With r2SCAN on HSE06 geometries, we obtain for interstitial H in HfO2 in Pca21 (charge 0, spin 1/2, about C1 symmetry, nucleus: O with 4 Hf at 2.11 to 2.25 Å, 2.58 Å from the atom with the most spin) (remark: this charge is never the stable one; the electron may be partly the host's own; in a test radical the isotropic part was over 25% off the all-electron value) an isotropic ¹⁷O hyperfine coupling a of -14.6 MHz and an axial ¹⁷O hyperfine coupling b (A∥ = a + 2b) of -3.75 MHz.
With HSE06 on r2SCAN geometries, we obtain for an O atom (bonded to 1 Ga and 3 Zn; 3.24 Å from the defect) at an O vacancy (charge 0; the missing O was bonded to 2 In and 2 Zn; nearest metals Zn at 1.7 Å, In at 1.9 Å, In at 2.1 Å, Zn at 2.6 Å and Zn at 3.2 Å) in a-InGaZnO$_{4}$ obtained at a quenching rate of 270 K ps⁻¹ (remark: such values missed their lab check; a learned potential made the glass) a quadrupole coupling C_Q of ¹⁷O of 2.75 MHz.
With RPBE//r2SCAN+rVV10, we obtain for the etch step (*O)3Si(OH) + HF(g) + NH3(g) → (*O)2SiF(OH) + *OH + NH3(g) (HF breaking the Si-O back bond, with NH3 as the proton's relay) on amorphous SiO$_{2}$ with an OH coverage of 4.1 nm⁻² (at a site where one Si atom starts bonded to O at 1.60, O at 1.63, O at 1.64, O at 1.64 Å, 1.45 nm² cell) (remark: not checked against measurements; one patch of a glass that a learned potential made; one site of one small amorphous model; the surface is metastable, as it has a lower form) a co-adsorption energy of both molecules before reaction (negative if bound) of -1.20 eV, a reaction energy (from the separated reactants to the separated products) of -0.24 eV, a reaction energy (from the separated reactants to the separated products, at the best site found) of -1.27 eV and a reaction energy (from the separated reactants to the adsorbed products, before desorption) of -0.60 eV.
Calculations on a surface Ru atom (bonded to H and 9 Ru, and to C of the adsorbate; 0.1 Å above the adsorbate-free surface's top heavy atom) beside the adsorbed product of the step NMe2* → MeN=CH2* + H* (earlier: NMe2 is adsorbed alone) on bare Ru(0001) (coverage 0.99 per nm²) with r2SCAN ΔSCF on r2SCAN+rVV10 geometries (remark: its lab check passed, but had no case like this; the product may have lower forms) yield a core-level Ru 3d5/2 binding energy (from the Fermi level, calibrated to one measured line) of 279.73 eV, a core-level Ru 3d5/2 binding-energy shift (relative to the substrate's own line) of -0.27 eV, an initial-state part of the Ru 3d5/2 shift (relative to the substrate's own line) of -0.28 eV and a final-state (screening) part of the Ru 3d5/2 shift (relative to the substrate's own line) of 0.01 eV.